Calculated properties

Q: What does CCSD(T)//ωB97X-D3(BJ) give for the CoH⁻ + H dissociation channel of electron attachment to an isolated CoH2 molecule (remark: not checked against measurements; a ground state's spin is unsure)?
A: The minimum energy thermochemically required for the reaction at 0 K is 1.89 eV.

Task: estimate the PBEsol result for antipolar orthorhombic (Pbca) ZrO2 with Y on 6.25% of the cation sites and compensating vacancies on 1.56% of the O sites (clamped to the polar phase's (001) plane at +1% biaxial strain, in its own lowest orientation, one quasi-random Zr30Y2O63 cell) (remark: not checked against measurements).
Answer: energy relative to the polar orthorhombic Pca2_1 film -10.0 meV per formula unit